Calculated properties

PET-MAD-S 1.6 (machine-learned potential) run on Pb3CGe2 (space group Cm) finished: min. optical phonon freq. at Γ (imag. as negative) = 25.96 cm^-1
r2SCAN run on SnTi2Ba3O9 (space group P4/mmm), at 8 GPa (remark: doubtful) finished: hole effective mass (harmonic mean over directions) = 1.373 m_0
r2SCAN run on Mg2GeO4 (space group P-3m1), [11-20] axis strained by +1.6%, remaining dimensions unchanged finished: conduction-band effective mass = 0.39 m_0
PBE+D3(BJ) run on beta-InSe (space group P63/mmc), +0.5% biaxial strain in the (0001) plane finished: unit-cell edge length a = 4.047 Å, lattice parameter c = 16.68 Å, ρ = 5.440 g/cm3, mean nearest-neighbour distance = 2.663 Å, distance from selenium to the closest atom in its first coordination shell = 2.663 Å, maximum distance from Se to its first-shell neighbors = 2.663 Å; vs experiment: unstrained InSe (hexagonal, P63/mmc): density = 5.55 g/cm³; unstrained InSe (β, P63/mmc): a = 4, c = 16.62 Å (exfoliated flakes, X-ray diffraction)